Calculated properties

(100) BeBaGeO4 surface [#33]
functional: r²SCAN
VBM depth below vacuum: 5.08 eV

(102) GaBe2CuTe4 surface [#121]
functional: r2SCAN+rVV10
VBM depth below vacuum: 5.12 eV

Rb2ZnBr4 [P21/m], (10-1) surface
functional: r²SCAN
VBM depth below vacuum: 5.99 eV

(11-20) ZnCuTeI surface [#160]
functional: r2SCAN+rVV10
VBM depth below vacuum: 5.07 eV

(11-20) NbAlCa2O6 surface [#148]
functional: r²SCAN
VBM depth below vacuum: 6.74 eV

TiB4O2N4 [P-1], (001) surface
functional: r²SCAN
VBM depth below vacuum: 6.06 eV

(010) AlInSiO5 surface [#62]
functional: r²SCAN
VBM depth below vacuum: 8.21 eV

(501) SnHfO4 surface [#10]
functional: r²SCAN
VBM depth below vacuum: 7.65 eV

BaRh2Se4 [Pmmn], (010) surface
functional: r2SCAN+rVV10
VBM depth below vacuum: 1.90 eV

La2Mo3O12 (lanthanum(III) molybdate) [#113], (201) face
functional: r²SCAN
VBM depth below vacuum: 7.37 eV

SrCaSiO4 [Pnma], (001) surface
functional: r²SCAN
VBM depth below vacuum: 4.70 eV

(001) SrCs2F4 surface [#139]
functional: r2SCAN+rVV10
VBM depth below vacuum: 6.52 eV

(10-10) ScZn2CuO4 surface [#164]
functional: r²SCAN
VBM depth below vacuum: 4.49 eV

(010) AlLiCs2As2 surface [#72]
functional: r2SCAN+rVV10
VBM depth below vacuum: 1.44 eV

CuV2O6 (copper metavanadate) [#55], (110) face
functional: r2SCAN+U+rVV10
VBM depth below vacuum: 8.44 eV

(001) t-barium tetrafluorostannate surface
functional: r²SCAN
VBM depth below vacuum: 5.94 eV